Q: What does r2SCAN+rVV10 give for a sheet of α-SnO (space group P4/nmm) (1 layer)?
A: The electron affinity (EA) is 2.44 eV.
Experimentally, SnO (P4/nmm) has an electron affinity of 3.8 eV (printed film about 4 nm thick, UPS).

Q: What does DFT (PBEsol) give for the (11-20) surface of Hg (space group #191) (film thickness 5.6 Å)?
A: The electron affinity (EA) is 3.76 eV.